Calculated properties

| Crystal | Symmetry | System | lab value | Theory | Formation energy [eV per atom] |
|---|---|---|---|---|---|
| CaLuAu2Si2 | P-6m2 | no spin | - | DFT (r2SCAN) | -0.8 |
| LiNi2O4 | Imma | - | - | DFT (r2SCAN) | -1.3 |
| cubic PbF2 | - | - | formation enthalpy -675.99 kJ/mol (β, 298.15 K) | DFT-PBE | -2.4 |
| Li5Cr2As4 | #82 | - | - | DFT-PBE | -0.4 |
| TbCuZn | #62 | - | - | DFT-PBE | -0.3 |
| Ba4Cr2S4I5 | #87 | - | - | r2SCAN+rVV10 | -1.8 |
| Ta3NiB4H | #47 | - | - | DFT (r2SCAN) | -0.6 |
| U4Al13 | #229 | - | - | DFT-PBE | -0.1 |